Relaxed structures from a DFT study of AlH(CH3)2 adsorbed on Al/Sc-terminated Al3Sc(111) precovered with 2.5 Me-amd per nm²

They can include metastable forms and reference structures, such as a clean host or a free molecule. Learned potentials proposed many of the starting structures, and made any amorphous part.

A slab (Al85C22H52N10Sc28), relaxed in rev-vdW-DF2 with the first 56 atoms held:
197
Lattice="15.3199 0 0 -7.66 13.2674 0 0 0 27.5" pbc="T T F"
Sc 0 0 6
Al 7.66 0 6
Al 2.736 0.948 6
Al 10.396 0.948 6
Sc 5.471 1.895 6
Al 13.131 1.895 6
Al 0.547 2.843 6
Al 8.207 2.843 6
Al 3.283 3.791 6
Sc 10.943 3.791 6
Al -1.641 4.738 6
Al 6.019 4.738 6
Sc 1.094 5.686 6
Al 8.754 5.686 6
Al -3.83 6.634 6
Al 3.83 6.634 6
Al -1.094 7.581 6
Sc 6.566 7.581 6
Al 1.641 8.529 6
Al 9.301 8.529 6
Sc -3.283 9.477 6
Al 4.377 9.477 6
Al -0.547 10.424 6
Al 7.113 10.424 6
Al -5.471 11.372 6
Sc 2.189 11.372 6
Al -2.736 12.32 6
Al 4.924 12.32 6
Al 6.019 0.316 8.364
Al 13.678 0.316 8.364
Al 1.094 1.264 8.364
Sc 8.754 1.264 8.364
Al 3.83 2.211 8.364
Al 11.49 2.211 8.364
Sc -1.094 3.159 8.364
Al 6.566 3.159 8.364
Al 1.641 4.107 8.364
Al 9.301 4.107 8.364
Sc 4.377 5.054 8.364
Al 12.037 5.054 8.364
Al -0.547 6.002 8.364
Al 7.113 6.002 8.364
Al 2.189 6.95 8.364
Sc 9.848 6.95 8.364
Al -2.736 7.897 8.364
Al 4.924 7.897 8.364
Sc 0 8.845 8.364
Al 7.66 8.845 8.364
Al -4.924 9.793 8.364
Al 2.736 9.793 8.364
Al -2.189 10.74 8.364
Sc 5.471 10.74 8.364
Al 0.547 11.688 8.364
Al 8.207 11.688 8.364
Sc -4.377 12.636 8.364
Al 3.283 12.636 8.364
Sc 12.088 0.65 10.697
Al 7.104 1.613 10.714
Sc 2.221 2.528 10.723
Al 12.589 3.498 10.732
Al 10.388 5.353 10.729
Al 5.47 6.297 10.691
Al 0.544 7.239 10.723
Al 8.212 7.285 10.671
Al -1.677 9.179 10.717
Al 6.011 9.165 10.667
Al 3.792 11.049 10.685
Al -6.08 12.961 10.684
Al 4.373 0.602 10.823
Al -0.558 1.642 10.803
Al 9.86 2.51 10.772
Al 4.917 3.508 10.8
Al 0.007 4.418 10.764
Sc 7.69 4.434 10.765
Al 2.723 5.379 10.752
Sc -2.204 6.327 10.765
Al -4.432 8.167 10.809
Al 1.043 10.04 10.822
Sc 8.76 10.131 10.815
Al -3.848 11.063 10.787
Al 6.527 11.937 10.827
Sc -1.067 12.038 10.779
Al 1.652 12.982 10.779
Sc 3.288 8.181 10.864
Sc 6.547 7.588 12.922
Al 2.614 0.841 13.039
Al -0.969 7.645 13.01
Al 4.542 9.565 13.009
Al 4.797 12.286 13.04
Al 10.48 0.988 13.057
Al 0.599 2.907 13.062
Sc 10.944 3.788 13.147
Al -1.641 4.658 13.124
Al 6.041 4.825 13.055
Al 9.14 8.442 13.133
Sc -3.332 9.417 13.139
Al -0.696 10.385 13.105
Sc 2.16 11.359 13.111
Al 7.786 0.028 13.219
Sc 5.488 1.933 13.159
Al 8.252 2.742 13.188
Al 3.3 3.818 13.223
Al -5.36 11.36 13.25
Al -2.706 12.382 13.234
Sc 7.594 13.252 13.156
Al 13.113 1.938 13.276
Sc 1.122 5.714 13.278
Al 8.748 5.73 13.294
Al 11.453 6.564 13.266
Al 1.619 8.531 13.257
Al 3.887 6.57 13.397
Al 7.091 10.382 13.364
N 4.852 0.431 14.696
N 13.936 0.872 14.699
C 3.646 1.317 14.748
N 4.063 2.748 14.663
N -3.766 7.919 14.682
N 1.698 9.881 14.671
N 7.076 11.804 14.742
N 0.8 12.183 14.708
C -5.009 8.77 14.808
N -4.665 10.226 14.754
C 0.458 10.728 14.789
C 5.872 12.699 14.77
H 8.452 5.511 15.063
H 11.905 3.91 15.257
N 3.854 6.716 15.348
Al 9.05 3.923 15.446
N 1.689 5.931 15.421
H 5.656 7.791 15.368
H -0.309 5.309 15.531
H -2.208 6.871 15.624
H 9.157 0.632 15.708
H -0.752 2.6 15.713
H 4.842 4.378 15.734
H 3.404 9.164 15.666
H -3.779 11.821 15.803
H -1.263 12.83 15.812
H 2.293 0.048 15.891
C 5.689 0.39 15.903
C 2.713 1.062 15.931
H 1.877 1.777 15.885
C 4.33 3.426 15.938
C 11.009 3.894 15.916
C -3.046 7.532 15.903
C 2.418 9.585 15.915
H 8.64 10.975 15.856
H 4.595 11.37 15.909
C 4.947 12.411 15.943
C 1.282 12.841 15.931
H 4.078 13.083 15.9
H 6.284 1.31 16.047
C 14.246 1.573 15.954
C 5.066 7.138 16.042
H 9.303 7.275 16.007
C 9.474 8.361 16.019
H 8.487 8.847 16.005
H -0.544 9.238 15.976
C -0.358 10.323 16.012
C -4.137 10.804 15.999
H -1.33 10.832 16.031
C 7.703 11.511 16.035
C 2.8 6.293 16.063
C 0.531 5.526 16.215
H 5.713 6.291 16.34
H 2.207 12.396 16.325
H -2.616 8.387 16.45
H -3.296 10.224 16.405
H -0.258 1.1 16.522
H 11.115 2.981 16.528
H 3.394 3.647 16.484
H 1.879 8.843 16.534
H 2.581 10.479 16.534
H 13.363 1.648 16.613
H 4.975 2.835 16.604
H 11.151 4.76 16.587
H -3.69 6.971 16.603
H 7.942 12.42 16.61
H 7.061 10.87 16.67
H 0.533 12.82 16.744
H 5.089 0.226 16.817
H 0.71 4.6 16.792
H -4.903 10.864 16.795
H 3.206 1.189 16.913
H 0.188 6.319 16.903
H 4.856 7.749 16.935
H 5.447 12.57 16.916
H 6.972 3.668 17.013
H 9.968 8.617 16.975
H 0.16 10.546 16.963
C 8.041 3.425 17.082
H 8.133 2.352 17.318
C 2.907 6.234 17.568
H 8.458 3.986 17.937
H 3.886 5.841 17.873
H 2.132 5.602 18.012
H 2.808 7.242 18.005

A slab (Al85C22H52N10Sc28), relaxed in rev-vdW-DF2 with the first 56 atoms held:
197
Lattice="15.3199 0 0 -7.66 13.2674 0 0 0 27.5" pbc="T T F"
Sc 0 0 6
Al 7.66 0 6
Al 2.736 0.948 6
Al 10.396 0.948 6
Sc 5.471 1.895 6
Al 13.131 1.895 6
Al 0.547 2.843 6
Al 8.207 2.843 6
Al 3.283 3.791 6
Sc 10.943 3.791 6
Al -1.641 4.738 6
Al 6.019 4.738 6
Sc 1.094 5.686 6
Al 8.754 5.686 6
Al -3.83 6.634 6
Al 3.83 6.634 6
Al -1.094 7.581 6
Sc 6.566 7.581 6
Al 1.641 8.529 6
Al 9.301 8.529 6
Sc -3.283 9.477 6
Al 4.377 9.477 6
Al -0.547 10.424 6
Al 7.113 10.424 6
Al -5.471 11.372 6
Sc 2.189 11.372 6
Al -2.736 12.32 6
Al 4.924 12.32 6
Al 6.019 0.316 8.364
Al 13.678 0.316 8.364
Al 1.094 1.264 8.364
Sc 8.754 1.264 8.364
Al 3.83 2.211 8.364
Al 11.49 2.211 8.364
Sc -1.094 3.159 8.364
Al 6.566 3.159 8.364
Al 1.641 4.107 8.364
Al 9.301 4.107 8.364
Sc 4.377 5.054 8.364
Al 12.037 5.054 8.364
Al -0.547 6.002 8.364
Al 7.113 6.002 8.364
Al 2.189 6.95 8.364
Sc 9.848 6.95 8.364
Al -2.736 7.897 8.364
Al 4.924 7.897 8.364
Sc 0 8.845 8.364
Al 7.66 8.845 8.364
Al -4.924 9.793 8.364
Al 2.736 9.793 8.364
Al -2.189 10.74 8.364
Sc 5.471 10.74 8.364
Al 0.547 11.688 8.364
Al 8.207 11.688 8.364
Sc -4.377 12.636 8.364
Al 3.283 12.636 8.364
Sc 12.092 0.657 10.744
Al -0.537 1.627 10.692
Al 7.08 1.57 10.737
Sc 2.206 2.531 10.746
Al 9.891 2.53 10.744
Sc -2.206 6.341 10.716
Al 5.456 6.321 10.698
Al 8.244 7.276 10.718
Al -1.643 9.149 10.715
Al 6.02 9.178 10.688
Al 6.532 11.982 10.713
Al -5.987 12.947 10.661
Al 4.401 0.616 10.774
Al 12.603 3.501 10.78
Al -0.017 4.424 10.759
Sc 7.642 4.403 10.785
Al 2.697 5.396 10.761
Al 10.378 5.372 10.773
Al 0.525 7.262 10.758
Al -4.438 8.193 10.766
Al 1.074 10.062 10.849
Al -3.838 11.08 10.752
Al 3.842 11.074 10.765
Sc -1.078 12.002 10.758
Al 1.638 13.006 10.812
Al 4.903 3.52 10.864
Sc 3.286 8.2 10.886
Sc 8.736 10.164 10.938
Sc -7.634 13.236 12.896
Al 2.703 0.752 12.986
Al 10.461 0.965 13.049
Al 8.302 2.623 13.017
Al 0.486 2.807 13.049
Sc 6.608 7.584 12.957
Al -1.662 4.71 13.077
Al 8.751 5.738 13.097
Al -1.102 7.617 13.128
Sc -3.346 9.429 13.065
Al 4.629 9.553 13.075
Al -0.7 10.365 13.115
Sc 5.434 1.939 13.206
Al 3.25 3.864 13.163
Al 5.968 4.84 13.235
Al -3.821 6.62 13.196
Al 9.3 8.431 13.231
Sc 2.197 11.385 13.171
Al -2.781 12.299 13.185
Al 5.003 12.305 13.167
Sc 10.952 3.775 13.3
Sc 1.063 5.68 13.254
Al 1.548 8.529 13.296
Al 13.234 1.888 13.446
Al -0.086 13.264 13.357
Al 3.859 6.621 13.455
Al 7.169 10.413 13.668
Al -5.458 11.376 13.655
N 1.64 9.881 14.709
N 0.827 12.21 14.723
C 0.429 10.767 14.822
N 3.807 2.941 14.907
N 6.022 3.667 14.931
H -3.385 9.531 15.069
H 1.755 2.626 15.215
H 7.888 4.554 15.243
H 14.882 0.739 15.43
N 13.117 1.864 15.399
N 11.375 3.38 15.446
N 1.597 5.687 15.416
N 3.747 6.546 15.42
C 4.999 3.027 15.542
H -0.414 5.093 15.518
H 5.603 7.506 15.522
H 9.991 4.944 15.564
Al -3.832 7.992 15.611
N 7.387 10.643 15.629
N -5.718 11.379 15.627
H 9.174 0.676 15.695
C 2.702 2.429 15.734
H 3.275 8.993 15.674
H 5.342 10.232 15.728
H -3.816 12.244 15.729
C 7.219 3.856 15.761
H 2.765 1.341 15.903
H 7.771 2.915 15.925
C 2.388 9.588 15.938
C 1.254 12.902 15.95
H -0.757 9.418 16.036
C -0.425 10.465 16.047
H -1.324 11.102 16.049
C 14.094 1.066 16.131
C 12.231 2.595 16.093
C 2.698 6.03 16.084
H 8.886 8.378 16.149
C 10.521 4.253 16.243
C 0.454 5.199 16.191
C 4.925 6.939 16.184
H -1.38 7.39 16.322
C 8.486 11.043 16.285
C 6.185 10.382 16.417
C -4.578 11.844 16.415
H 2.151 12.452 16.409
H 2.738 10.498 16.456
H 13.653 0.156 16.577
H 0.632 4.2 16.635
H 5.495 6.078 16.576
C 9.772 7.957 16.649
H 2.67 2.952 16.704
H 6.963 4.305 16.737
H 1.789 8.995 16.656
H 0.451 12.926 16.712
H 9.757 3.699 16.818
C -2.374 7.276 16.778
H -0.716 1.643 16.924
C 5.188 2.399 16.901
H 11.094 4.888 16.94
H 9.523 6.917 16.927
H 4.538 1.527 17.027
H 6.222 2.071 17.046
H 0.152 5.897 16.987
H -2.502 6.207 17.015
H 4.677 7.604 17.03
H 6.282 9.47 17.033
H 0.122 10.641 16.992
H -4.099 11.024 16.98
H 5.92 11.223 17.081
H -4.855 12.647 17.121
C 12.241 2.532 17.603
C 2.798 5.86 17.583
H 9.923 8.505 17.599
H 4.946 3.117 17.706
H -2.371 7.826 17.738
C 8.452 11.131 17.794
H 3.795 5.502 17.875
H 12.505 1.529 17.959
H 11.267 2.8 18.026
H 12.985 3.238 18.014
H 2.051 5.161 17.971
H 2.644 6.828 18.091
H 8.08 12.119 18.116
H 7.789 10.371 18.221
H -5.874 10.99 18.229

A slab (Al85C22H52N10Sc28), relaxed in rev-vdW-DF2 with the first 56 atoms held:
197
Lattice="15.3199 0 0 -7.66 13.2674 0 0 0 27.5" pbc="T T F"
Sc 0 0 6
Al 7.66 0 6
Al 2.736 0.948 6
Al 10.396 0.948 6
Sc 5.471 1.895 6
Al 13.131 1.895 6
Al 0.547 2.843 6
Al 8.207 2.843 6
Al 3.283 3.791 6
Sc 10.943 3.791 6
Al -1.641 4.738 6
Al 6.019 4.738 6
Sc 1.094 5.686 6
Al 8.754 5.686 6
Al -3.83 6.634 6
Al 3.83 6.634 6
Al -1.094 7.581 6
Sc 6.566 7.581 6
Al 1.641 8.529 6
Al 9.301 8.529 6
Sc -3.283 9.477 6
Al 4.377 9.477 6
Al -0.547 10.424 6
Al 7.113 10.424 6
Al -5.471 11.372 6
Sc 2.189 11.372 6
Al -2.736 12.32 6
Al 4.924 12.32 6
Al 6.019 0.316 8.364
Al 13.678 0.316 8.364
Al 1.094 1.264 8.364
Sc 8.754 1.264 8.364
Al 3.83 2.211 8.364
Al 11.49 2.211 8.364
Sc -1.094 3.159 8.364
Al 6.566 3.159 8.364
Al 1.641 4.107 8.364
Al 9.301 4.107 8.364
Sc 4.377 5.054 8.364
Al 12.037 5.054 8.364
Al -0.547 6.002 8.364
Al 7.113 6.002 8.364
Al 2.189 6.95 8.364
Sc 9.848 6.95 8.364
Al -2.736 7.897 8.364
Al 4.924 7.897 8.364
Sc 0 8.845 8.364
Al 7.66 8.845 8.364
Al -4.924 9.793 8.364
Al 2.736 9.793 8.364
Al -2.189 10.74 8.364
Sc 5.471 10.74 8.364
Al 0.547 11.688 8.364
Al 8.207 11.688 8.364
Sc -4.377 12.636 8.364
Al 3.283 12.636 8.364
Sc 12.092 0.656 10.744
Al -0.537 1.627 10.692
Al 7.08 1.569 10.737
Sc 2.206 2.531 10.746
Al 9.891 2.529 10.744
Sc -2.206 6.34 10.716
Al 5.456 6.32 10.698
Al 8.244 7.275 10.718
Al -1.643 9.148 10.716
Al 6.02 9.177 10.688
Al 6.532 11.981 10.712
Al -5.987 12.946 10.661
Al 4.401 0.616 10.774
Al 12.603 3.501 10.78
Al -0.017 4.423 10.76
Sc 7.642 4.402 10.785
Al 2.697 5.395 10.761
Al 10.378 5.372 10.773
Al 0.525 7.261 10.758
Al -4.437 8.192 10.767
Al 1.074 10.061 10.849
Al -3.837 11.079 10.753
Al 3.842 11.073 10.765
Sc -1.078 12.001 10.758
Al 1.638 13.005 10.811
Al 4.903 3.519 10.864
Sc 3.286 8.199 10.886
Sc 8.736 10.164 10.939
Sc -7.634 13.235 12.896
Al 2.703 0.75 12.985
Al 10.46 0.964 13.048
Al 8.301 2.622 13.017
Sc 6.608 7.583 12.956
Al 0.486 2.805 13.05
Al -1.662 4.709 13.079
Al 8.751 5.737 13.097
Al -1.102 7.615 13.129
Sc -3.345 9.427 13.066
Al 4.628 9.552 13.075
Al -0.7 10.364 13.116
Sc 5.434 1.938 13.205
Al 3.25 3.862 13.163
Al 5.968 4.839 13.235
Al -3.821 6.618 13.197
Al 9.3 8.43 13.231
Sc 2.197 11.384 13.171
Al -2.781 12.298 13.185
Al 5.003 12.303 13.166
Sc 10.952 3.774 13.301
Sc 1.063 5.679 13.255
Al 1.548 8.527 13.296
Al 13.234 1.887 13.445
Al -0.085 13.263 13.358
Al 3.859 6.62 13.454
Al 7.169 10.412 13.669
Al -5.458 11.375 13.657
N 1.64 9.879 14.709
N 0.828 12.209 14.724
C 0.429 10.765 14.822
N 3.809 2.937 14.906
N 6.023 3.667 14.931
H -3.385 9.529 15.07
H 1.757 2.62 15.217
H 7.886 4.559 15.246
H 14.868 0.717 15.43
N 13.111 1.855 15.398
N 11.372 3.374 15.446
N 1.599 5.682 15.417
N 3.748 6.542 15.419
C 5.001 3.023 15.54
H -0.412 5.088 15.521
H 5.603 7.505 15.521
H 9.99 4.939 15.564
Al -3.829 7.989 15.612
N 7.388 10.638 15.63
N -5.718 11.375 15.628
H 9.178 0.674 15.695
C 2.706 2.422 15.733
H 3.274 8.989 15.674
H 5.344 10.224 15.731
H -3.816 12.241 15.73
C 7.22 3.857 15.761
H 2.769 1.334 15.899
H 7.775 2.917 15.92
C 2.387 9.583 15.938
C 1.26 12.899 15.949
H -0.757 9.417 16.036
C -0.424 10.464 16.047
H -1.323 11.101 16.049
C 14.078 1.046 16.129
C 12.225 2.585 16.092
C 2.701 6.024 16.083
C 10.519 4.249 16.244
C 0.458 5.192 16.192
C 4.927 6.935 16.182
H 8.888 8.371 16.151
H -1.377 7.385 16.323
C 8.487 11.037 16.286
C 6.188 10.373 16.419
C -4.577 11.84 16.416
H 2.16 12.449 16.404
H 2.735 10.491 16.459
H 13.628 0.136 16.567
H 0.636 4.193 16.634
H 5.499 6.074 16.571
H 2.674 2.943 16.705
H 6.962 4.3 16.739
C 9.775 7.952 16.652
H 1.786 8.987 16.653
H 0.461 12.921 16.715
H 9.754 3.695 16.818
C -2.371 7.275 16.78
H -0.733 1.614 16.929
C 5.193 2.39 16.897
H 11.093 4.883 16.94
H 9.528 6.913 16.931
H 4.544 1.517 17.021
H 6.228 2.062 17.038
H 0.157 5.889 16.991
H -2.501 6.206 17.021
H 4.679 7.598 17.03
H 6.286 9.458 17.032
H 0.123 10.639 16.992
H -4.098 11.019 16.98
H 5.923 11.211 17.087
H -4.854 12.642 17.124
C 12.231 2.508 17.602
C 2.804 5.849 17.582
H 9.925 8.503 17.6
H 4.953 3.105 17.705
H -2.366 7.828 17.738
C 8.453 11.12 17.795
H 12.445 1.488 17.945
H 3.802 5.489 17.869
H 11.272 2.819 18.029
H 13.011 3.168 18.019
H 2.058 5.148 17.969
H 2.652 6.814 18.094
H 8.072 12.104 18.121
H 7.797 10.353 18.22
H -5.872 10.986 18.23

A slab (Al85C22H52N10Sc28), relaxed in rev-vdW-DF2 with the first 56 atoms held:
197
Lattice="15.3199 0 0 -7.66 13.2674 0 0 0 27.5" pbc="T T F"
Sc 0 0 6
Al 7.66 0 6
Al 2.736 0.948 6
Al 10.396 0.948 6
Sc 5.471 1.895 6
Al 13.131 1.895 6
Al 0.547 2.843 6
Al 8.207 2.843 6
Al 3.283 3.791 6
Sc 10.943 3.791 6
Al -1.641 4.738 6
Al 6.019 4.738 6
Sc 1.094 5.686 6
Al 8.754 5.686 6
Al -3.83 6.634 6
Al 3.83 6.634 6
Al -1.094 7.581 6
Sc 6.566 7.581 6
Al 1.641 8.529 6
Al 9.301 8.529 6
Sc -3.283 9.477 6
Al 4.377 9.477 6
Al -0.547 10.424 6
Al 7.113 10.424 6
Al -5.471 11.372 6
Sc 2.189 11.372 6
Al -2.736 12.32 6
Al 4.924 12.32 6
Al 6.019 0.316 8.364
Al 13.678 0.316 8.364
Al 1.094 1.264 8.364
Sc 8.754 1.264 8.364
Al 3.83 2.211 8.364
Al 11.49 2.211 8.364
Sc -1.094 3.159 8.364
Al 6.566 3.159 8.364
Al 1.641 4.107 8.364
Al 9.301 4.107 8.364
Sc 4.377 5.054 8.364
Al 12.037 5.054 8.364
Al -0.547 6.002 8.364
Al 7.113 6.002 8.364
Al 2.189 6.95 8.364
Sc 9.848 6.95 8.364
Al -2.736 7.897 8.364
Al 4.924 7.897 8.364
Sc 0 8.845 8.364
Al 7.66 8.845 8.364
Al -4.924 9.793 8.364
Al 2.736 9.793 8.364
Al -2.189 10.74 8.364
Sc 5.471 10.74 8.364
Al 0.547 11.688 8.364
Al 8.207 11.688 8.364
Sc -4.377 12.636 8.364
Al 3.283 12.636 8.364
Sc 2.225 2.541 10.714
Al 9.86 2.527 10.743
Al -0.022 4.409 10.701
Sc 7.65 4.424 10.75
Al 2.737 5.384 10.689
Sc -2.196 6.316 10.739
Al 0.525 7.283 10.701
Al 6.025 9.147 10.719
Sc 8.741 10.138 10.719
Al -3.817 11.076 10.718
Al 3.797 11.069 10.737
Al -6.008 12.965 10.703
Al 4.409 0.615 10.761
Al -0.566 1.615 10.781
Al 7.116 1.554 10.769
Al 12.572 3.495 10.758
Al 10.377 5.392 10.767
Al 5.479 6.335 10.755
Al 8.205 7.285 10.783
Al -4.428 8.174 10.768
Al -1.633 9.139 10.751
Al 1.078 10.073 10.781
Sc -1.068 11.963 10.775
Al 1.633 12.948 10.783
Sc 12.023 0.667 10.869
Al 4.923 3.515 10.865
Sc 3.288 8.201 10.855
Al 6.495 11.956 10.85
Sc 1.052 5.708 12.949
Al 2.758 0.832 12.993
Al 8.308 2.741 12.966
Al 0.596 2.963 13.009
Al 4.519 9.584 12.998
Al -5.337 11.41 13.011
Sc 0.036 0.029 13.105
Al 7.663 0.037 13.137
Al -1.593 4.697 13.15
Al 8.791 5.756 13.12
Al 1.465 8.456 13.103
Sc -3.315 9.465 13.063
Sc 5.458 1.954 13.226
Al 3.257 3.899 13.197
Al 5.998 4.812 13.202
Al 11.442 6.67 13.2
Al -1.125 7.599 13.224
Al 9.281 8.566 13.155
Sc 2.121 11.243 13.248
Al 4.786 12.27 13.203
Al -2.763 12.355 13.154
Al 13.206 1.936 13.289
Sc 10.978 3.785 13.254
Sc 6.555 7.602 13.257
Al 7.125 10.433 13.3
Al 3.789 6.584 13.412
Al -0.682 10.434 13.476
Al 10.275 0.883 13.559
N 14.03 0.869 14.717
N 7.253 11.818 14.679
C 6.027 12.681 14.844
N 3.881 2.961 14.946
N 6.093 3.707 14.942
H -3.291 9.583 15.057
H 1.849 2.517 15.221
H 7.976 4.607 15.226
N 1.868 10.338 15.318
N 11.181 3.285 15.43
H 2.069 5.453 15.374
N 3.809 6.617 15.372
N 5.959 7.456 15.417
H 3.87 9.697 15.408
N -0.387 10.848 15.409
N 10.169 1.202 15.509
H 12.054 5.185 15.497
C 5.071 3.087 15.576
Al -3.205 7.993 15.61
H 7.958 8.073 15.56
H 8.908 10.881 15.59
H -2.247 11.797 15.594
H 1.041 12.998 15.65
H -0.603 2.614 15.672
C 2.793 2.408 15.771
C 7.29 3.943 15.77
C -0.866 1.575 15.935
C 8.115 11.602 15.852
H 2.929 1.335 15.99
H 7.841 3.012 15.99
C 0.74 10.485 16.032
C 10.729 2.253 16.135
C 2.656 6.074 16.079
C 4.874 7.048 16.068
H -0.584 7.965 16.137
C 2.992 9.774 16.066
C 5.288 12.357 16.134
C 11.829 4.358 16.186
C 7.102 7.875 16.224
H 5.125 11.274 16.198
C -1.476 11.361 16.244
H -6.699 12.523 16.193
H 4.316 12.868 16.159
C 9.367 0.291 16.32
H 0.017 1.118 16.416
H 9.88 6.845 16.398
H 2.773 8.762 16.437
H 1.974 6.85 16.475
H 12.792 4.044 16.63
C -1.502 7.559 16.587
H 13.647 1.619 16.689
H 2.693 2.967 16.716
H 7.02 4.448 16.713
H -1.366 6.465 16.661
H 7.556 11.18 16.707
C 10.563 7.603 16.813
H 6.91 8.812 16.782
H -1.971 10.57 16.833
H 2.937 5.401 16.907
H 7.431 7.102 16.942
H 3.274 10.402 16.929
H -1.119 12.154 16.925
H 2.318 12.824 16.877
H 8.73 0.829 17.045
C 5.261 2.525 16.964
H 11.182 4.764 16.981
H 9.969 8.516 16.99
H 5.857 12.66 17.033
H 4.633 1.643 17.127
H 6.302 2.236 17.139
C 0.753 10.245 17.523
C 10.828 2.25 17.645
C 4.84 7.069 17.58
H -1.58 7.939 17.624
H 4.988 3.276 17.728
H 1.17 9.251 17.739
H 10.916 7.238 17.794
H 11.767 2.712 17.974
H 5.381 6.203 17.999
H 3.819 7.051 17.974
H 5.34 7.968 17.965
H -0.247 10.286 17.961
H 1.392 10.981 18.038
H 10.781 1.236 18.055
H 10.009 2.838 18.096

A slab (Al85C22H52N10Sc28), relaxed in rev-vdW-DF2 with the first 56 atoms held:
197
Lattice="15.3199 0 0 -7.66 13.2674 0 0 0 27.5" pbc="T T F"
Sc 0 0 6
Al 7.66 0 6
Al 2.736 0.948 6
Al 10.396 0.948 6
Sc 5.471 1.895 6
Al 13.131 1.895 6
Al 0.547 2.843 6
Al 8.207 2.843 6
Al 3.283 3.791 6
Sc 10.943 3.791 6
Al -1.641 4.738 6
Al 6.019 4.738 6
Sc 1.094 5.686 6
Al 8.754 5.686 6
Al -3.83 6.634 6
Al 3.83 6.634 6
Al -1.094 7.581 6
Sc 6.566 7.581 6
Al 1.641 8.529 6
Al 9.301 8.529 6
Sc -3.283 9.477 6
Al 4.377 9.477 6
Al -0.547 10.424 6
Al 7.113 10.424 6
Al -5.471 11.372 6
Sc 2.189 11.372 6
Al -2.736 12.32 6
Al 4.924 12.32 6
Al 6.019 0.316 8.364
Al 13.678 0.316 8.364
Al 1.094 1.264 8.364
Sc 8.754 1.264 8.364
Al 3.83 2.211 8.364
Al 11.49 2.211 8.364
Sc -1.094 3.159 8.364
Al 6.566 3.159 8.364
Al 1.641 4.107 8.364
Al 9.301 4.107 8.364
Sc 4.377 5.054 8.364
Al 12.037 5.054 8.364
Al -0.547 6.002 8.364
Al 7.113 6.002 8.364
Al 2.189 6.95 8.364
Sc 9.848 6.95 8.364
Al -2.736 7.897 8.364
Al 4.924 7.897 8.364
Sc 0 8.845 8.364
Al 7.66 8.845 8.364
Al -4.924 9.793 8.364
Al 2.736 9.793 8.364
Al -2.189 10.74 8.364
Sc 5.471 10.74 8.364
Al 0.547 11.688 8.364
Al 8.207 11.688 8.364
Sc -4.377 12.636 8.364
Al 3.283 12.636 8.364
Al 4.323 0.622 10.712
Al -0.567 1.586 10.694
Al 7.095 1.571 10.691
Al 4.924 3.538 10.711
Al 12.54 3.464 10.716
Al 2.744 5.382 10.72
Sc -2.133 6.321 10.713
Al 8.177 7.27 10.747
Al -4.335 8.202 10.739
Sc 3.325 8.23 10.723
Al -1.642 9.173 10.737
Al 1.087 10.115 10.732
Al 3.799 11.091 10.746
Al 6.554 12.018 10.706
Al 1.592 12.946 10.743
Al -5.989 12.957 10.731
Sc 2.18 2.537 10.755
Al 9.799 2.477 10.827
Al -0.029 4.358 10.833
Sc 7.685 4.436 10.753
Al 10.386 5.427 10.8
Al 5.5 6.313 10.791
Al 0.55 7.319 10.795
Sc 8.748 10.095 10.799
Al -3.859 11.057 10.767
Sc -1.149 12.002 10.839
Sc 12.009 0.614 10.876
Al 6.011 9.225 10.879
Sc 5.424 1.907 12.939
Sc 0.035 0.04 12.969
Al 3.843 6.521 13.033
Al -3.749 6.654 13.042
Al 9.408 8.316 13.027
Al 1.697 8.626 13.011
Al 7.637 0.109 13.115
Al 13.293 1.969 13.061
Al 8.029 2.814 13.105
Al 3.43 3.828 13.062
Al -1.751 4.684 13.093
Sc 1.103 5.69 13.132
Al -0.526 10.27 13.094
Al -5.459 11.482 13.111
Sc 10.852 3.806 13.162
Sc 6.544 7.673 13.25
Sc -3.28 9.504 13.249
Al 4.366 9.611 13.189
Al 7.104 10.568 13.249
Sc 2.154 11.432 13.226
Al 2.744 0.973 13.251
Al 10.295 0.967 13.288
Al 6 4.769 13.268
Al -1.076 7.592 13.283
Al 0.559 2.791 13.381
Al 8.651 5.706 13.386
Al 4.955 12.325 13.466
Al -2.759 12.39 13.491
N 10.383 2.301 14.715
N 0.624 4.218 14.713
N -0.236 6.537 14.709
C 9.159 3.167 14.822
N 9.528 4.617 14.764
C -0.599 5.087 14.796
N 4.941 8.737 14.964
N 7.172 9.421 14.963
H 2.889 8.403 15.239
H 9.123 10.177 15.208
N -3.169 9.948 15.441
N 2.571 11.664 15.421
N -2.607 12.196 15.431
N 4.808 12.247 15.437
H 5.763 0.894 15.495
H 0.535 11.157 15.461
H 6.884 12.453 15.522
H -3.409 7.871 15.552
C 6.128 8.84 15.601
H 12.072 1.518 15.687
H 2.224 3.289 15.718
H 0.335 8.292 15.714
H 10.149 6.341 15.785
C 3.825 8.255 15.794
C 8.383 9.6 15.781
C 11.136 2.038 15.946
C 1.406 3.995 15.94
C 0.176 7.224 15.941
H 8.021 1.735 15.975
C 8.289 2.803 16.02
H 7.358 3.392 16.018
H -1.753 3.689 15.979
C -1.478 4.754 15.997
C 9.852 5.306 16.02
H -2.401 5.356 15.972
H 3.908 7.181 16.034
H 8.85 8.637 16.047
C -2.907 11.075 16.104
C 3.672 11.953 16.104
C 5.352 0.142 16.189
C -3.346 8.732 16.236
C 1.347 11.383 16.173
C 6.015 12.48 16.203
H 1.396 0.686 16.29
H 1.874 4.917 16.327
H 1.116 6.83 16.364
H 11.412 2.959 16.484
H 10.571 1.393 16.646
H 10.687 4.843 16.57
H 13.661 0.231 16.678
H 4.454 0.581 16.66
H 0.792 3.552 16.745
H 8.979 5.353 16.7
H -0.599 7.162 16.727
H 3.751 8.839 16.727
H 8.157 10.166 16.702
H -4.276 8.739 16.835
H 1.447 10.505 16.839
H 1.009 12.251 16.77
H -2.497 8.543 16.917
H 8.808 2.983 16.981
H -0.97 4.948 16.959
C 6.288 8.307 17.004
H 6.189 11.723 16.987
H -1.538 13.245 16.963
H 5.618 7.463 17.19
H 7.313 7.972 17.192
C 1.466 0.355 17.342
H -5.903 12.559 17.336
C -2.917 11.11 17.616
C 3.703 11.967 17.615
H 6.054 9.092 17.747
H 2.305 0.921 17.785
H -3.54 10.316 18.039
H -1.895 10.976 18.012
H 4.283 11.112 18.003
H -3.289 12.072 17.987
H 4.194 12.877 17.987
H 2.703 11.917 18.054
H -0.905 2.125 18.27
Al -0.173 0.701 18.363
H 7.096 11.644 19.459
C 6.896 12.691 19.741
H 5.828 12.779 19.993
H 7.455 12.872 20.676
